Simulation summary

r²SCAN gives rhombohedral InS₉ (R3̄) (gap: HSE06, wavelength: 589, thickness: 500) a calculated Kane energy of the transition across the least direct gap of 0.07 eV. r²SCAN+rVV10 gives hexagonal Dy₉F₁₁S₈ (P6₃/mmc) (remark: 4f levels left out) a calculated Kane energy of the transition across the least direct gap of 3.39 eV. r²SCAN+U gives orthorhombic Cr₃O₁₂Rh₂ (Pbcn) a calculated Kane energy of the transition across the least direct gap of 0.00 eV, a calculated height of the onset of absorption above the band gap of 0.34 eV, a birefringence at 589 nm of 0.505 and a refractive index at 589 nm of 3.03. r²SCAN predicts that monoclinic Al₃InTe₆ (Pm) (gap: HSE06, wavelength: 589, thickness: 500) has a calculated Kane energy of the transition across the least direct gap of 0.07 eV. r²SCAN+U gives ilmenite-type CuO₃V (R3̄) (gap: G0W0, wavelength: 589, thickness: 30) a calculated Kane energy of the transition across the least direct gap of 0.06 eV. r²SCAN gives monoclinic InO₄W (C2/m) a calculated Kane energy of the transition across the least direct gap of 0.00 eV. r²SCAN+rVV10 predicts that trigonal Ca₅Li₂S₈Si₄ (P3̄m1) has a calculated Kane energy of the transition across the least direct gap of 1.31 eV. r²SCAN+U gives orthorhombic CuLuO₃ (Ama2) a calculated Kane energy of the transition across the least direct gap of 0.01 eV, a calculated height of the onset of absorption above the band gap of 0.55 eV, a birefringence at 589 nm of 0.696 and a refractive index at 589 nm of 3.04. r²SCAN+rVV10 predicts that tetragonal DyHS (P4/nmm) (remark: 4f levels left out) has a calculated Kane energy of the transition across the least direct gap of 0.00 eV. r²SCAN gives monoclinic Hg₂NbO₆Sb (C2) a calculated Kane energy of the transition across the least direct gap of 1.05 eV. r²SCAN predicts that GdAu3O6 (I41/a) (gap: HSE06, wavelength: 1064, thickness: 500) has a calculated Kane energy of the transition across the least direct gap of 0.00 eV. r²SCAN+D4 gives orthorhombic Ge₄S₅ (Cmcm) a calculated Kane energy of the transition across the least direct gap of 1.48 eV. r²SCAN gives triclinic Hg₂Mo₂O₇ (P1̄) a calculated Kane energy of the transition across the least direct gap of 0.00 eV. r²SCAN gives Na2LaTcO6 (P21) a calculated Kane energy of the transition across the least direct gap of 0.01 eV. r²SCAN predicts that triclinic Ba₇C₆CaN₂₀O₁₅Si₁₂Sr (P1) (gap: own, wavelength: 546, thickness: 500) has a calculated Kane energy of the transition across the least direct gap of 0.01 eV. r²SCAN gives γ′-gallium selenide a calculated Kane energy of the transition across the least direct gap of 2.93 eV.